Simulation summary

Formula	Theory	Result
SrSb₂O₆(101̄2)/MgTiO₃(011̄2) interface	r2SCAN+rVV10	work of separation 1.45 J/m²; shortest distance across 1.92 Å; interface dipole 0.0144 eV
P63/mmc Ti2AlC(0001) on P63/mmc Ti2AlN(0001)	r2SCAN+rVV10	work of separation 4.90 J/m²; shortest distance across 2.81 Å; contact potential -0.664 eV
Ag₃PS₄(100)/AlAs(110) interface	r2SCAN+rVV10	work of separation 0.699 J/m²; shortest distance across 2.36 Å; interface dipole -0.665 eV
SrNiF₆(112̄0)/Na₂S(111) interface	r2SCAN+rVV10	work of separation 0.933 J/m²; shortest distance across 2.23 Å; interface dipole 3.24 eV
PtS(110)/CsO(011) interface	r2SCAN+rVV10	work of separation 0.821 J/m²; shortest distance across 2.14 Å; interface dipole 4.02 eV
Os(0001)–Ta-terminated ε-TaN-type TaN(0001) interface	r2SCAN+rVV10	work of separation 6.61 J/m²; work of adhesion (at most twice the metal's surface energy) 6.61 J/m²; contact angle 35.6 degrees; spacing 1.99 Å
Cu₂O(110)/La₂Hf₂O₇(110) interface	r2SCAN+rVV10	work of separation 1.33 J/m²; shortest distance across 1.80 Å; interface dipole 1.45 eV
LaSe(100)/ScAl₃(100) interface	r2SCAN+rVV10	work of separation 1.32 J/m²; shortest distance across 3.13 Å; contact potential -2.15 eV